Calculated properties

Crystal	Space group	Theory	Formation energy per atom [eV/atom]
I₄InRb	R3c	r2SCAN+rVV10	-1.02